At the vdW-DF2 level, a two-dimensional (2D) nanosheet of nickel bismuth sulfide Ni$_2$BiS in Pmma (1 layer) shows a theoretical E$_{gap}$ of 0.0 eV.

According to WC, a (10$\bar{1}$0)-oriented surface of strontium gold germanide SrAu$_6$Ge in R$\bar{3}$m (9.9 Å film) has a theoretical E$_{gap}$ of 0.0 eV.

According to HISS+SOC, the Hf-Pt-Ni-In compound HfPtNiIn in F$\bar{4}$3m has a theoretical E$_{gap}$ of 0.0 eV.

According to vdW-DF3-opt1, the copper phosphide Cu$_5$P$_2$ in Ibam has a theoretical E$_{gap}$ of 0.0 eV.

According to HSE06, a (100)-oriented surface of stannite-type Cu$_2$HgGeTe$_4$ (12.3 Å film) has a theoretical E$_{gap}$ of 0.4 eV.

According to HSE06, a thin film exposing the (100) face of La$_3$B$_2$N$_4$ (about 7 Å thick, with Y for the outermost La) has a theoretical E$_{gap}$ of 0.0 eV.

According to HSE06, a (11$\bar{2}$0)-oriented surface of Sr-Ir-Zn compound Sr$_2$IrZn in R3m (19.5 Å film) has a theoretical E$_{gap}$ of 0.0 eV.

According to SCAN, the lead tin selenide Pb$_3$Sn$_2$Se$_5$ in R$\bar{3}$m has a theoretical E$_{gap}$ of 0.2 eV.

At the PBEsol level, a thin film exposing the (100) face of Sc-Co-Zn compound Sc$_2$Co$_2$Zn (about 10 Å thick (on the ordered crystal's own axes), with Ni for the outermost Co) shows a theoretical E$_{gap}$ of 0.0 eV.

At the N12 level, a (100)-oriented surface of tungsten boride W$_2$B$_3$ in Imm2 (9.1 Å film) shows a theoretical E$_{gap}$ of 0.0 eV.

According to HSE12, the Sr-Ga-Bi compound Sr$_4$GaBi in C2/c has a theoretical E$_{gap}$ of 0.0 eV.

According to r2SCAN, lanthanum oxide in R$\bar{3}$c has a theoretical E$_{gap}$ of 4.2 eV. Experiment gives La2O3 (P-3m1) a band gap of 5.4 eV.

According to HSE06, Ge$_3$Si in P2$_1$/m has a theoretical E$_{gap}$ of 0.6 eV.

At the HSE06 level, Ba$_3$Sr$_3$Ir$_3$AlGa$_2$ in Cm shows a theoretical E$_{gap}$ of 0.0 eV.

At the LDA level, AsP$_3$ in Pm (remark: doubtful: the cells may differ in a second way, such as a distortion that only some of them made, so their differences needn't come from the stated change) shows a theoretical E$_{gap}$ of 0.0 eV.

At the PBEsol level, the (110) surface of NiAgAl2 in P4/mmm (12.3 Å film) shows a theoretical E$_{gap}$ of 0.0 eV.